OsAl (#221), interstitial He atom (He<sub>i</sub>), in a 1 bar helium atmosphere, barring compound formation | RPBE on rescaled r²SCAN geometries (remark: not checked against measurements) | common logarithm of the equilibrium He-to-host atom ratio in solid solution at 100 °C: -74.0 | common logarithm of the equilibrium He-to-host atom ratio in solid solution at 400 °C: -43.7 | common logarithm of the equilibrium He-to-host atom ratio in solid solution at 800 °C: -29.6
Mo3Al (Pm-3n), interstitial He, under 1 bar of He, if no compound forms | RPBE on rescaled r²SCAN geometries (remark: not checked against measurements) | common logarithm of the equilibrium He-to-host atom ratio in solid solution at 100 °C: -76.2 | common logarithm of the equilibrium He-to-host atom ratio in solid solution at 400 °C: -45.0 | common logarithm of the equilibrium He-to-host atom ratio in solid solution at 800 °C: -30.4